Calculated properties

Crystal, Symmetry, Theory, Result, measured
K2HfO3, Cmcm, r2SCAN0, ε_inf 2.69; frequency of the lowest Γ-point optical mode -67 1/cm; top of the phonon spectrum at Γ with the LO–TO correction applied 793 1/cm, -
Li5Cu3Ti3GeO12, P-1, r2SCAN+U, ε_inf 5.00; frequency of the lowest Γ-point optical mode 70 1/cm; top of the phonon spectrum at Γ with the LO–TO correction applied 787 1/cm; static birefringence 1.77; lowest IR-active phonon frequency 109 1/cm, -
cubic PbHfO₃, Pm-3m, r2SCANh, ε_inf 5.67; frequency of the lowest Γ-point optical mode -122 1/cm; top of the phonon spectrum at Γ with the LO–TO correction applied 698 1/cm, -
Cs₂HfF₆ (cesium hafnium fluoride), P-3m1, r2SCAN0, ε_inf 2.14; frequency of the lowest Γ-point optical mode 56 1/cm; top of the phonon spectrum at Γ with the LO–TO correction applied 595 1/cm, -
La₆O₆(O₂)₅, C2/m, "HSE06, on the structure from r2SCAN+rVV10", ε_inf 6.42, -
LaSiN2F, C2221, r2SCANh, ε_inf 4.28; frequency of the lowest Γ-point optical mode 84 1/cm; top of the phonon spectrum at Γ with the LO–TO correction applied 960 1/cm, -
LiErMgWN₄, Pc, r²SCAN, ε_inf 5.26; frequency of the lowest Γ-point optical mode 82 1/cm; top of the phonon spectrum at Γ with the LO–TO correction applied 894 1/cm; average polar-mode frequency ⟨ω⟩ 303 1/cm, -
MgAl₃SiP₅, P2₁, r²SCAN, ε_inf 7.52; frequency of the lowest Γ-point optical mode 75 1/cm; top of the phonon spectrum at Γ with the LO–TO correction applied 517 1/cm; average polar-mode frequency ⟨ω⟩ 417 1/cm, -
MgGaON, Pca2₁, r2SCANh, ε_inf 3.87; frequency of the lowest Γ-point optical mode 141 1/cm; top of the phonon spectrum at Γ with the LO–TO correction applied 763 1/cm, -
GeS₂, P4₂/nmc, r²SCAN, ε_inf 5.44, -
chalcopyrite ZnSiAs₂, -, r2SCANh, ε_inf 10.21; frequency of the lowest Γ-point optical mode 83 1/cm; top of the phonon spectrum at Γ with the LO–TO correction applied 417 1/cm, electronic permittivity 10.308 (in the basal plane)
WTe₂O₇, Pmn2₁, r²SCAN, ε_inf 4.23, -